At the DFT (PBEsol) level, a neutral As interstitial in ScInAlAs3 (space group P3m1) (24-atom cell) shows a max. displacement of host atoms of 0.735 Å.